We ran PBE0-D3(BJ)//ωB97X-D3(BJ) on the gas-phase ion-pair formation e⁻ + IrCp → Ir⁻ + Cp⁺ + e⁻ (remark: not checked against measurements) and found that its thermochemical onset at 0 K is 9.74 eV. When the (As_Ge + Fᵢ) complex in germanium (at the measured lattice, charge 0, atom: Ge with 1 F at 2.02 Å, 3 Ge at 2.45 Å and 1 As at 2.67 Å, 2.0 Å from the defect) is calculated with r²SCAN, the net Bader charge on Ge in the ground state is 0.41 e and the shift in the QTAIM atomic charge of Ge from its value in the defect-free crystal is 0.41 e. We ran r2SCAN+rVV10 on the reaction GeH3C4H9(g) → GeH2C4H9* + H* (dissociative adsorption) at two neighbouring rebonded atoms at a step's foot (bare Si and bare Si) on otherwise H-terminated Si(001)-(2×1) with rebonded SB steps (4.73 nm² simulation cell) (remark: the saddle may be that of another motion) and found that its ΔE_ZPE of the intrinsic activation barrier (adsorbed state → TS) is -0.04 eV and its zero-point vibrational contribution to the energy of the activated complex, relative to the separated reactants is -0.05 eV. We ran r²SCAN on interstitial O next to interstitial O in cubic Y2O3 (Ia-3) (in its lowest form at each charge) (remark: the pair may not be bound; the supercell may bias an open shell's anisotropy; not checked against measurements) and found that its lowest (most negative or least positive) strain derivative of the formation energy among defect orientations, (001) biaxial tension, charge state +2, Fermi level at the valence band maximum is -209 meV/%, its largest (most positive) strain derivative of the formation energy among defect orientations, (001) biaxial tension, charge state +2, Fermi level at the valence band maximum is -133 meV/%, its lowest slope of formation energy vs. tensile strain among defect orientations, uniaxial stress along [110], charge +2, Fermi level at the valence band maximum is -147 meV/% and its max ∂E_form/∂ε for [110] uniaxial stress, tension positive, maximum taken over orientations, charge state q = +2, εF = VBM is -11 meV/%. We ran r2SCAN-D4//ωB97X-D3(BJ) on the product complex that precedes separation into CH₂CH₂OH and Si(OH)(OSiH₃)₃ in the vapor-phase CH₃CH₂OH + Si(O)(OSiH₃)₃ reaction (doublet; second reactant: a molecular model of a non-bridging oxygen, which is an Si-O radical; surface modeled: silica) (remark: not checked against measurements) and found that its relative enthalpy at 298 K (vs. separated reactants) is -122.6 kJ/mol. When NaCl-type yttrium monosulfide is calculated with PBEsol + Boltzmann transport with electron-phonon scattering (remark: the same calculation in r2SCAN missed its lab check on Hall coefficients for a constant mean free path), the low-field Hall coefficient R0 at T = 295 K is -2.29 ×10⁻¹⁰ m³/C and the Hall mobility limited by electron-phonon scattering at T = 295 K is 12 cm²/Vs. When an isolated slab with 6 metal-atom layers built from bulk ferroelectric Pca21 ZrO₂ in the (100) orientation (polarization along c, HCl adsorbed on both sides, 2 per side per 26 Å² surface cell) is calculated with one-shot HSE06 on r2SCAN+rVV10 orbitals and geometries (remark: not checked against measurements; sensitive to the arrangement of H), the ionization energy shift with respect to the bare film (referenced to the bulk band edge, average of both faces) is 1.05 eV. We ran LAK on r2SCAN geometries on an In atom (neighbours O at 2.03, 2.07, 2.09, 2.21 and 2.28 Å; nearest metal Zn at 2.93 Å; 2.31 Å from the defect) at an O vacancy (charge +1; the missing O was bonded to 1 In and 2 Ga; nearest metals Ga at 1.8 Å, Ga at 2.0 Å, In at 2.3 Å, Ga at 3.4 Å and Zn at 3.6 Å) in amorphous In-Ga-Zn oxide (In:Ga:Zn = 2:3:1) (remark: a learned potential made the glass; this form is never the stable one in HSE06) and found that its s-orbital spin population in the atom's PAW sphere is 0.003 electrons, its p-orbital spin population in the atom's PAW sphere is 0.000 electrons and its l = 2 spin population in the atom's PAW augmentation sphere is 0.003 electrons. We ran r2SCAN with HSE06 band edges on Ag on In's site in ZnInGaO4 (R3m) (with the pure elements as reservoirs) (remark: not checked against measurements) and found that its defect formation energy at mid-gap is 5.10 eV and its favoured charge state with the Fermi energy at the middle of the band gap is 0.00 e. When an Al atom (bonded to 4 N at 1.90 to 1.91 Å; 3.4 Å from the defect's centre; 1.0 Å into the Al0.25Ga0.75N from the interface at the N face (000-1) of GaN) at interstitial H (charge +1; 0.2 Å into the GaN from the interface at the N face (000-1) of GaN) in a stack of pseudomorphic Al0.25Ga0.75N on GaN(0001) is calculated with HSE06 ΔSCF (remark: atoms' shifts narrowly missed their lab check; one small model of the interface; the alloy is an ordered stand-in; the frozen core made Al's shifts 12% off in test molecules), the Al 2p core-level shift (CLS) referenced to the same atom in the defect-free cell is 0.39 eV. When the reaction O-H* + TaCl5 → O-TaCl4* + HCl (first ligand exchange) on hydroxylated monoclinic HfO₂(001) with 7.6×10¹⁴ cm⁻² bridging OH groups (1.06 nm² simulation cell) is calculated with rev-vdW-DF2//r2SCAN+rVV10 (remark: not checked against measurements; other bonds change too), the ΔE_rxn from the separated reactants to the separated products is -1.40 eV, the E(adsorbed products) − E(separated reactants), before desorption is -1.85 eV and the desorption energy of the gaseous product is 0.45 eV. When the gas-phase reaction [GeBr2]2 → 2 GeBr2 is calculated with PBE0-D3(BJ) (remark: not checked against measurements), the ΔH_diss at 298 K is 87.1 kJ/mol and the molar reaction entropy Δ_rS_m at 298 K and 1 bar is 171 J/(mol K). We ran r2SCAN+rVV10 on a 5-layer stack of WS2 in AbA BaB AcA BaB AbA stacking (sites lettered from the bottom, anions in capitals) (remark: not checked against measurements) and found that its interlayer binding energy per unit area per interface is 22.52 meV Å⁻², its electrostatic potential difference (vacuum above minus vacuum below) is 0.0 mV and its out-of-plane dipole moment per unit area P_2D (positive upward) is 0.000 pC/m. We ran r2SCAN + T-matrix and Boltzmann transport on the point defect Ni_Al in aluminum nitride (neutral defect with 3 unpaired electrons, concentration 1 × 10²⁰ cm⁻³, directionally averaged) (remark: this method missed its lab check; leaves out scattering by the defect's spin or reorientation) and found that its lattice thermal conductivity κL at 200 K is 295 W/(m K), its lattice thermal conductivity κL at 400 K is 138 W/(m K) and its lattice thermal conductivity κL at 600 K is 93.4 W/(m K). We ran rev-vdW-DF2 on Br in place of one Ti atom 4.2 Å below the Si-terminated C49-TiSi2(021) surface (axes a < c < b, Br relaxes off the site) (remark: this method missed its lab check on pure metals; the real surface would probably be partly covered by its own adatoms) and found that its substitutional formation energy E_f (μ_Br from gaseous HBr minus 1/2 H₂, μ_Ti from bulk solid Ti) is 6.53 eV. We ran rev-vdW-DF2 on r2SCAN+rVV10 geometries on one Kr atom in a-SiC:H with 42 at.% H (modeled as Si₄₀C₄₄H₆₀) (lowest-energy solute site in one amorphous cell, centred 2.23 Å from the nearest atom of the solute-free host, minimum solute–host separation r(Kr–H) = 2.48 Å) (remark: not checked against measurements; the glass is a bond-switching model) and found that its binding energy of the dissolved species in the host (free gas as zero, negative if bound) is 0.25 eV.